First-principles data

crystal & symmetry & system & theory & remark & result \\
\hline
hexagonal praseodymium trihydroxide & - & - & HSE06 hybrid DFT & - & high-frequency relative permittivity 3.01; refractive index n 1.74; n$_{max}$ − n$_{min}$ 0.053; below-gap reflectance 0.072; electronic part of the polarisability (α$_{el}$) 6.60 Å³ per formula unit \\
Bi$_{3}$O$_{5}$ & P$\bar{1}$ & conduction electrons & r2SCAN + spin-orbit coupling & - & thermopower at 900 K for a doping level of 1e+18 cm⁻³ -748 μV K⁻¹; thermopower at 900 K for a doping level of 1e+19 cm⁻³ -556 μV K⁻¹; thermopower at 900 K for a doping level of 1e+20 cm⁻³ -357 μV K⁻¹; thermopower at 900 K for a doping level of 1e+21 cm⁻³ -155 μV K⁻¹ \\
AgHg$_{2}$InS$_{4}$ & I$\bar{4}$2m & hole transport & HSE06 + spin-orbit coupling & - & thermopower at 600 K for a doping level of 1e+18 cm⁻³ 657 μV K⁻¹; thermopower at 600 K for a doping level of 1e+19 cm⁻³ 460 μV K⁻¹; thermopower at 600 K for a doping level of 1e+20 cm⁻³ 272 μV K⁻¹; thermopower at 600 K for a doping level of 1e+21 cm⁻³ 113 μV K⁻¹ \\
Eu$_{2}$GeSe$_{4}$ & P2$_{1}$ & - & HSE06 hybrid DFT & - & high-frequency relative permittivity 6.23; refractive index n 2.50; n$_{max}$ − n$_{min}$ 0.018; below-gap reflectance 0.183; electronic part of the polarisability (α$_{el}$) 28.9 Å³ per formula unit \\
AgAlTeSe & Cc & - & r2SCAN+rVV10 and r2SCAN & - & elastic stiffness C11 82.7 GPa; elastic stiffness C12 36.3 GPa; elastic stiffness C13 48.7 GPa; elastic stiffness C22 83.1 GPa; elastic stiffness C23 48.8 GPa; elastic stiffness C33 65.6 GPa \\
GdScO3 & R-3 & at 300 K & r2SCAN meta-GGA & - & phonon frequency below which 50% of the heat is carried 53 cm^-1; phonon frequency below which 90% of the heat is carried 181 cm^-1 \\
BaGe$_{2}$As$_{2}$ & P4$_{2}$mc & conduction electrons & r2SCAN + spin-orbit coupling & The undoped crystal's own electrons and holes change the coefficient by 10 μV/K or more up to 10¹⁸ per cm³ at 600 K and up to 10¹⁹ at 900 K, and the second set's often at heavier doping and lower temperature too. Those values hang on the gap, and on giving electrons and holes the same relaxation time. r2SCAN usually makes a gap too narrow. HSE06 gives these bands a gap of 0.69 eV & maximum power factor divided by relaxation time at 300 K 10 ×10¹⁰ W/(m K² s); maximum power factor divided by relaxation time at 600 K 26 ×10¹⁰ W/(m K² s); maximum power factor divided by relaxation time at 900 K 38 ×10¹⁰ W/(m K² s) \\
Cu$_{2}$HgSnSe$_{2}$S$_{2}$ & C2 & at 300 kelvin & r2SCAN meta-GGA & - & a-axis κ$_{ph}$ within one 100 nm crystallite 0.85 W/(m·K); lattice contribution to the thermal conductivity along b within one grain of size 100 nm 1.0 W/(m·K); lattice contribution to the thermal conductivity along c within one grain of size 100 nm 1.1 W/(m·K) \\